Simulation summary

* non-crystalline In-Ga oxide of metal composition In:Ga = 2:1, In atom (bonded to 5 O; to 6 O without the defect; 2.43 Å from the defect) at an O vacancy (charge +2; the missing O was bonded to 4 In; nearest metals In at 2.3 Å, In at 2.4 Å, In at 2.5 Å, In at 2.8 Å and In at 3.0 Å): LAK on r2SCAN geometries (remark: such values missed their lab check, which had only other elements; a learned potential made the glass) quadrupole coupling constant C_Q of ¹¹⁵In -216 MHz
* non-crystalline In-Zn oxide of metal composition In:Zn = 5:1, In atom (neighbours O at 2.12, 2.14, 2.16, 2.17, 2.19 and 2.28 Å; nearest metal In at 3.13 Å; 2.7 Å from the defect) at interstitial H (charge +1; as a hydroxyl; nearest metals In at 2.6 Å, In at 2.7 Å, In at 2.7 Å, In at 2.8 Å and In at 2.8 Å): LAK on r2SCAN geometries (remark: such values missed their lab check, which had only other elements; a learned potential made the glass) quadrupole coupling constant C_Q of ¹¹⁵In -109 MHz, quadrupolar asymmetry 0.77
* non-crystalline In-Zn oxide of metal composition In:Zn = 2:1, In atom (bonded to 4 O; to 5 O without the defect; 2.34 Å from the defect) at an O vacancy (charge +2; the missing O was bonded to 3 In; nearest metals In at 2.3 Å, In at 2.3 Å, In at 2.4 Å, Zn at 3.1 Å and In at 3.6 Å): r²SCAN (remark: such values missed their lab check, which had only other elements; a learned potential made the glass) quadrupole coupling constant C_Q of ¹¹⁵In 236 MHz, quadrupolar asymmetry 0.54